Formula, Symmetry, Theory, Result, measured
K3TlTiO2F4, Cm, r2SCAN+rVV10, bulk modulus B0 48 GPa, -
GeS, P42/mnm, DFT (r2SCAN), formation energy -0.16 eV atom⁻¹, "GeS (orthorhombic, Pnma): formation enthalpy = -69 kJ/mol"